clean (100) surface of tungsten, one impact of a neutral 8 eV He atom, incident along the normal, on a line that passes 1.86 Å from W at the top and 1.99 Å from W at the top, slab at 0 K / r2SCAN molecular dynamics (remark: one trajectory, not a mean) / deepest penetration of the helium projectile beneath the uppermost slab atom (negative if it stays above that atom) 0.66 angstrom / distance of closest approach between the projectile and any W atom 1.46 angstrom / max. recoil energy (target W atoms) 0.31 eV